First-principles data

GaS(0001) on top of PtS(110), fit 3; r2SCAN+rVV10; ideal work of separation: 0.320 J m⁻²; shortest film–substrate distance: 2.47 Å; interface dipole: -0.678 eV
Ni(001) on a WO3(−101) (monoclinic tungsten trioxide structure) substrate; r2SCAN+rVV10 (remark: this method failed a lab check: a work of adhesion's change between two substrates); ideal work of separation: 1.07 J m⁻²; work of adhesion W_ad (at most 2γ_metal): 1.07 J m⁻²; Young's contact angle: 129 °